[MACE-MPA-0 (machine-learned potential)] CoCuAl2 [R3m, rhombohedral]: bulk modulus B = 124 GPa
[MACE-MPA-0 (machine-learned potential)] Hg2SSe [R-3m, rhombohedral]: bulk modulus B = 60 GPa
[MACE-MPA-0 (machine-learned potential)] Nb2RuCo [P4/mmm] (remark: not the ground state): bulk modulus B = 201 GPa
[PET-MAD-S 1.6+D3(BJ) (machine-learned potential)] SnSi4C5 [R3m, rhombohedral]: bulk modulus B = 199 GPa
[DFT (PBE)] Hg2SeTe [R3m, rhombohedral]: bulk modulus B = 37 GPa
[PET-OMAD-S (machine-learned potential)] Sc3Al2N5 [C2/m, monoclinic]: bulk modulus B = 213 GPa
[PET-MAD-S 1.6 (machine-learned potential)] W4MoN5 [Cm, monoclinic]: bulk modulus B = 333 GPa
[SevenNet-l3i5 (machine-learned potential)] CoPtNi2Si4 [Pm, monoclinic]: bulk modulus B = 165 GPa
[MACE-MPA-0 (machine-learned potential)] CoCu2Al2 [Imm2, orthorhombic]: bulk modulus B = 123 GPa
[r2SCAN meta-GGA] Cs2AuCuO2 [C2/m, monoclinic]: bulk modulus B = 20 GPa
[PET-OMat-S (machine-learned potential)] Sc4Y3N7 [Cm, monoclinic]: bulk modulus B = 170 GPa
[MACE-MPA-0 (machine-learned potential)] MnFe4Co2 [Fmm2, orthorhombic]: bulk modulus B = 175 GPa